Simulation summary

Al at the Σ5 (310)[001] symmetric tilt grain boundary in fcc Ir, substituting for Ir 1.8 Å from the boundary plane, one solute atom per 0.94 nm² by DFT-r2SCAN (remark: this method missed its lab check) => segregation energy from a substitutional site in bulk Ir (negative if bound) -0.18 eV
Cl at the Ir(111)/TiN(111) coincidence interface with Ti-terminated TiN, substituting on the most compressed Ir site, one solute atom per 1.02 nm², matched at 16:13 surface cells, rotated by 13.9°, TiN strained by 0.8% and 0.8% by DFT-r2SCAN (remark: not checked against measurements; an idealized interface, with no sites tried inside the TiN) => segregation energy from a substitutional site in bulk Ir (negative if bound) -0.45 eV